Simulation summary

Sc3HfZn4 (P4/mmm) / optPBE-vdW / density of states within about 0.2 eV of the Fermi level: 0.932 states/eV per atom
LaSb (P4/mmm) / r2SCAN meta-GGA / density of states within about 0.2 eV of the Fermi level: 0.504 states/eV per atom / mean Fermi velocity: 3.676 10⁵ m/s